First-principles data

1. Nb7Sn (space group I4/mmm): GGA-PBEsol (remark: without LO-TO splitting) ω_max(Γ) 226 cm⁻¹
2. Li2ReCl6 (space group P-31m): rVV10 (remark: not the ground state; without LO-TO splitting) ω_max(Γ) 325 cm⁻¹
3. HfTi3C2N2 (space group Pmmm, No. 47): MACE-MPA-0 (machine-learned potential) (remark: without LO-TO splitting) ω_max(Γ) 717 cm⁻¹
4. Fe6CoRh (space group P-4m2, No. 115): MACE-MPA-0 (machine-learned potential) (remark: without LO-TO splitting) ω_max(Γ) 325 cm⁻¹
5. C9H7As3 (space group P-1, No. 2): rVV10 (remark: without LO-TO splitting) ω_max(Γ) 3117 cm⁻¹
6. C10H4N2S2 (space group P-1, No. 2), at 2 GPa: r²SCAN+D3(BJ) (remark: without LO-TO splitting) ω_max(Γ) 3236 cm⁻¹
7. Pd2Ga3 (space group P6_3/mmc, No. 194): GGA-PBEsol (remark: without LO-TO splitting) ω_max(Γ) 201 cm⁻¹
8. Co3CuAl3 (space group R3m, No. 160): SevenNet-0 (machine-learned potential) (remark: without LO-TO splitting) ω_max(Γ) 375 cm⁻¹